formula & space group & system & functional & remark & E$_{form}$ [eV atom⁻¹] & experimental value \\
\hline
Zn$_{6}$B$_{2}$C$_{3}$O$_{3}$ & Pmm2 & - & optB86b-vdW & doubtful: it includes the strain energy of another functional's geometry & -0.13 & - \\
NaTaO$_{2}$S & P4/mmm & - & GGA-PBEsol & - & -2.09 & - \\
HfTiVN3 & P-3m1 & P-3m1 order with 0% unlike pairs & PET-MAD-S 1.6 (machine-learned potential) & - & -1.69 & - \\
AlTaO$_{4}$ & Pnc2 & - & SevenNet-0 (machine-learned potential) & - & -2.92 & - \\
HfMoCo$_{2}$Si$_{2}$ & Pmn2$_{1}$ & - & GGA-PBEsol & doubtful: it includes the strain energy of another functional's geometry & -0.74 & - \\
LaSn$_{2}$Ge$_{2}$ & P$\bar{3}$m1 & - & RPBE & doubtful: it includes the strain energy of another functional's geometry & -0.24 & - \\
ordered Mg$_{0.5}$Zn$_{0.5}$O & R3m & - & GGA-PBEsol & - & -2.09 & - \\
low clinoenstatite MgSiO$_{3}$ & - & - & PBE+D3(BJ) & doubtful: it includes the strain energy of another functional's geometry & -2.77 & formation enthalpy -1548.9 kJ/mol (clinoenstatite, 298.15 K, HF solution calorimetry) \\
CuHfTiP$_{3}$ & Pmm2 & - & PET-OMat-S (machine-learned potential) & - & -0.70 & - \\
CaPbC2O6 & R-3 & - & GGA-PBEsol & - & -1.90 & - \\
Zr$_{3}$GeO$_{8}$ & I$\bar{4}$2m & - & r²SCAN & doubtful: it includes the strain energy of another functional's geometry & -3.32 & - \\
SnGe$_{2}$Te$_{3}$ & P$\bar{3}$m1 & - & PET-MAD-S 1.6 (machine-learned potential) & - & -0.10 & - \\